clean TiN(100) surface, reaction Ru(tmm)(CO)3 → Ru(tmm)(CO)2* + CO* (Ru(tmm)(CO)3 = tricarbonyl(trimethylenemethane)ruthenium) at a full inhibitor layer of imidazole (bound by imidazole → C3H3N2* + ½ H2; 3.9 per nm²), 1.78 nm² cell by optB88-vdW//r2SCAN+rVV10 (remark: not checked against measurements; other bonds change too; the inhibitors move aside, over an unknown barrier) → E(adsorbed products) − E(separated reactants) 0.77 eV
hydroxylated monoclinic HfO2(-111) surface with 2.3 terminal and 2.3 bridging OH groups per nm², reaction O-H* + RuCp2 → O-Ru(C5H5)* + CpH (RuCp2 = bis(cyclopentadienyl)ruthenium), 1.31 nm² cell by ωB97M-V//r2SCAN+rVV10 (remark: not checked against measurements; the reference surface relaxed to a lower form) → E(adsorbed products) − E(separated reactants) 0.81 eV, ΔE, separated reactants → separated products 2.25 eV, reaction energy from the separated reactants to the separated products, with the surface annealed 0.84 eV, desorption energy E_des of the gas-phase product 1.45 eV
bare Ru(0001), reaction C11H19O2* + H2 → Hthd + H* at a full inhibitor layer of 2,2,6,6-tetramethyl-3,5-heptanedione (enol) (bound by Hthd → C11H19O2* + ½ H2; 1.9 per nm²), 1.57 nm² cell by r2SCAN+rVV10 (remark: this method missed its lab check on layers' densities and losses) → E(adsorbed products) − E(separated reactants) -0.93 eV, ΔE, separated reactants → separated products 0.88 eV, reaction energy from the separated reactants to the separated products, with the surface annealed 0.68 eV, desorption energy E_des of the gas-phase product 1.81 eV
amorphous SiO2 with 4.1 OH per nm², reaction O-[C3H9Si]* + NiCp2 → O-Ni(C5H5)* + [C3H9Si]C5H5 (NiCp2 = bis(cyclopentadienyl)nickel) at a full inhibitor layer of (dimethylamino)trimethylsilane (bound by SiMe3(NMe2) + H* → SiC3H9* + C2H7N; 2.8 per nm²), less one molecule per cell,, 1.45 nm² cell by ωB97M-V//r2SCAN+rVV10 (remark: not checked against measurements; one patch of a glass that a learned potential made; the slab has a lower form) → E(adsorbed products) − E(separated reactants) 1.47 eV